CoZnS2 in P-4m2, temperature: 300, mass of: Co, mass: 9.0 by Boltzmann equation in r²SCAN+rVV10, with Co's mass set to 9 → mean relative phonon linewidth at 300 K (BTE, r2SCAN, one element's mass changed) 0.64 %, relative coherence contribution to the lattice thermal conductivity at 300 K (BTE, r2SCAN, one element's mass changed) 0.17 %, four-phonon contribution to the total scattering rate of heat-carrying phonons at 300 K with one element's mass modified (BTE, r2SCAN) 11.4 %, mean free path Λ50 at which the normalized cumulative κ_lat reaches 0.5 (r²SCAN BTE, one element's mass modified, T = 300 K) 174.7 nm
MoBO3 in R-3c, temperature: 300, mass of: Mo, mass: 69.7 by Boltzmann equation in r²SCAN, with Mo's mass set to 69.7 → mean relative phonon linewidth at 300 K (BTE, r2SCAN, one element's mass changed) 0.64 %, relative coherence contribution to the lattice thermal conductivity at 300 K (BTE, r2SCAN, one element's mass changed) 1.54 %, four-phonon contribution to the total scattering rate of heat-carrying phonons at 300 K with one element's mass modified (BTE, r2SCAN) 3.7 %, mean free path Λ50 at which the normalized cumulative κ_lat reaches 0.5 (r²SCAN BTE, one element's mass modified, T = 300 K) 77.5 nm
CsIrTaO6 in Imma, temperature: 300, mass of: Cs, mass: 60.0 by Boltzmann equation in r²SCAN, with Cs's mass set to 60 → mean relative phonon linewidth at 300 K (BTE, r2SCAN, one element's mass changed) 2.19 %, relative coherence contribution to the lattice thermal conductivity at 300 K (BTE, r2SCAN, one element's mass changed) 9.90 %, four-phonon contribution to the total scattering rate of heat-carrying phonons at 300 K with one element's mass modified (BTE, r2SCAN) 16.9 %, mean free path Λ50 at which the normalized cumulative κ_lat reaches 0.5 (r²SCAN BTE, one element's mass modified, T = 300 K) 14.1 nm
Pd2NiCu3O6 in Pmna, temperature: 300, mass of: Pd, mass: 60.0 by Boltzmann equation in r²SCAN, with Pd's mass set to 60 → mean relative phonon linewidth at 300 K (BTE, r2SCAN, one element's mass changed) 0.56 %, relative coherence contribution to the lattice thermal conductivity at 300 K (BTE, r2SCAN, one element's mass changed) 1.82 %, four-phonon contribution to the total scattering rate of heat-carrying phonons at 300 K with one element's mass modified (BTE, r2SCAN) 7.7 %, mean free path Λ50 at which the normalized cumulative κ_lat reaches 0.5 (r²SCAN BTE, one element's mass modified, T = 300 K) 152.4 nm
CoZn3S4 in I-42m, temperature: 300, mass of: S, mass: 40.0 by Boltzmann equation in r²SCAN, with S's mass set to 40 → mean relative phonon linewidth at 300 K (BTE, r2SCAN, one element's mass changed) 1.57 %, relative coherence contribution to the lattice thermal conductivity at 300 K (BTE, r2SCAN, one element's mass changed) 0.56 %, four-phonon contribution to the total scattering rate of heat-carrying phonons at 300 K with one element's mass modified (BTE, r2SCAN) 18.9 %, mean free path Λ50 at which the normalized cumulative κ_lat reaches 0.5 (r²SCAN BTE, one element's mass modified, T = 300 K) 486.5 nm
MgRb2GeO4 in Pca2_1, temperature: 300, mass of: Rb, mass: 39.1 by Boltzmann equation in r²SCAN, with Rb's mass set to 39.1 → mean relative phonon linewidth at 300 K (BTE, r2SCAN, one element's mass changed) 9.31 %